r2SCAN meta-GGA run on Pt2VGa (space group P4/mmm) finished: average imaginary part of the interband relative permittivity (800–2500 nm) = 38
r2SCAN meta-GGA run on Ca2Pd6GeB (space group R-3m) finished: average imaginary part of the interband relative permittivity (800–2500 nm) = 30
r2SCAN meta-GGA run on Sc4AgInAl2 (space group R-3m) finished: average imaginary part of the interband relative permittivity (800–2500 nm) = 22
r2SCAN meta-GGA run on Ca2Pt2InSn3 (space group Cm) finished: average imaginary part of the interband relative permittivity (800–2500 nm) = 26
r2SCAN meta-GGA run on Ba2Pt6GeSi (space group C2/m) finished: average imaginary part of the interband relative permittivity (800–2500 nm) = 29
r2SCAN meta-GGA run on YTaCo2 (space group P4/mmm) finished: average imaginary part of the interband relative permittivity (800–2500 nm) = 21
r2SCAN meta-GGA run on Nb5S4 (space group I4/m) finished: average imaginary part of the interband relative permittivity (800–2500 nm) = 36
r2SCAN meta-GGA run on La2MgPd3As4 (space group P-4m2) finished: average imaginary part of the interband relative permittivity (800–2500 nm) = 17
r2SCAN meta-GGA run on Zr2Ni2Rh4B (space group I4/mmm) finished: average imaginary part of the interband relative permittivity (800–2500 nm) = 22
r2SCAN meta-GGA run on YPd6Cu5 (space group Cmmm) finished: average imaginary part of the interband relative permittivity (800–2500 nm) = 31
r2SCAN meta-GGA run on Er2FeSi2 (space group C2/m) finished: average imaginary part of the interband relative permittivity (800–2500 nm) = 29
r²SCAN+rVV10 run on LaBi2 (space group Cmmm) finished: average imaginary part of the interband relative permittivity (800–2500 nm) = 30
r2SCAN meta-GGA run on Sc2TaPt9 (space group P4/mmm) finished: average imaginary part of the interband relative permittivity (800–2500 nm) = 23
r2SCAN meta-GGA run on TaNbRhIr (space group I-4m2) finished: average imaginary part of the interband relative permittivity (800–2500 nm) = 23
r²SCAN+rVV10 run on BaLaNi2Sb2 (space group P-3m1) finished: average imaginary part of the interband relative permittivity (800–2500 nm) = 18
r2SCAN meta-GGA run on Pd8Ge2Bi (space group C2/m) finished: average imaginary part of the interband relative permittivity (800–2500 nm) = 34